Computed values

[LDA] hexagonal cobalt molybdenum nitride (CoMoN2) (P63mc) (remark: doubtful: it includes the strain energy of another functional's geometry): E_form = -0.5 eV/atom
[HSE06] monoclinic Pd-Pt-Ag compound PdPt3Ag (C2/c): E_form = 0.0 eV/atom
[r2SCAN] orthorhombic zinc silicon arsenide (Pna21): E_form = -0.3 eV/atom; vs lab value: ZnSiAs2 (I-42d): formation enthalpy -92.9 kJ/mol
[PBEsol] monoclinic indium copper sulfide (InCu3S2) (C2/m): E_form = -0.2 eV/atom
[r2SCAN] orthorhombic Sc3Rh3Fe2CoCd3 (Imm2) (remark: doubtful: it relaxed to a cell whose proportions differ from the given one's by over 8%): E_form = -0.3 eV/atom
[PBEsol] orthorhombic stannic oxide (Pmn21): E_form = -1.6 eV/atom; vs lab value: SnO2 (tetragonal, P42/mnm): formation enthalpy -580.7 kJ/mol (298 K)
[LDA] tetragonal lithium nickel bromide (LiNiBr4) (I-4): E_form = -0.8 eV/atom
[r2SCAN] GaAl4P5 (I-4): E_form = -0.7 eV/atom
[PBEsol] tetragonal ordered HgS0.25Se0.5Te0.25 (P-4m2): E_form = -0.2 eV/atom
[HSE06] hexagonal HfNbCSb (P63mc): E_form = -0.7 eV/atom
[rev-vdW-DF2] monoclinic hafnium titanium sulfide (Hf2TiS6) (C2/m) (remark: doubtful: it includes the strain energy of another functional's geometry): E_form = -1.7 eV/atom
[SevenNet-0 (machine-learned potential)] tetragonal Li4OI2 (I4/mmm): E_form = -1.5 eV/atom
[PET-OMAD-S (machine-learned potential)] orthorhombic Nb-V-Cu-Au compound Nb4V2Cu3Au (Amm2): E_form = 0.0 eV/atom
[vdW-DF-cx] rhombohedral Hg6ZnS2Se5 (R3m): E_form = -0.3 eV/atom
[LAK] monoclinic ordered In0.25Ga0.75P0.5Sb0.5 (Pm) (remark: doubtful: it includes the strain energy of another functional's geometry): E_form = -0.3 eV/atom
[r2SCAN] orthorhombic tungsten ruthenium nitride (WRu3N4) (Cmm2): E_form = 0.3 eV/atom